Simulation summary

According to rev-vdW-DF2, titanium tungsten molybdenum sulfide (Ti₂WMoS₈) in P3m1 ([1-100], [11-20] shear strain component = +2.4%) has a mean distance to the nearest neighbour of 2.413 Å, a shortest distance from S to its first shell of neighbours of 2.406 Å and a longest distance from S to its first shell of neighbours of 2.440 Å. According to GGA-PBEsol, a freestanding sheet of Sc₄SiOCl₄ has a mean distance to the nearest neighbour of 2.467 Å, a height between the outermost atoms of 6.087 Å, a lattice constant a of 3.493 Å, a lattice constant b of 6.144 Å and a mean distance from the Si site to its 6 nearest neighbours of 2.527 Å.